Computed values

At the GGA-PBEsol level, Au$_{2}$PdIn in I4/mmm, No. 139 shows a product of resistivity and electron mean free path, averaged over directions of 9.153 10⁻¹⁶ Ω m², an in-plane ρ$_{0}$ × λ (⊥ c) of 8.969 10⁻¹⁶ Ω m², a product of resistivity and electron mean free path along the c direction of 9.547 10⁻¹⁶ Ω m² and a Poisson's ratio (Hill) of 0.417.
At the PET-OMAD-S+D3(BJ) (machine-learned potential) level, Ag$_{3}$VSSe$_{3}$ in R3m, No. 160 shows a softest optical mode frequency at q = 0 (negative if unstable) of 33.04 cm-1.